Calculations on an O atom (bonded to 2 In and 1 Ga; 3.02 Å from the defect) at interstitial H (charge -1; as H on metal; nearest metals Zn at 1.7 Å, In at 2.1 Å, Zn at 2.9 Å, In at 2.9 Å and Ga at 3.3 Å) in low-density a-InGaZnO4 model with ρ = 4.75 g·cm⁻³ with LAK on r²SCAN geometries (remark: such values missed their lab check; a learned potential made the glass; usually not the lowest form at this charge) yield a ¹⁷O NMR quadrupolar coupling parameter C_Q of 4.87 MHz.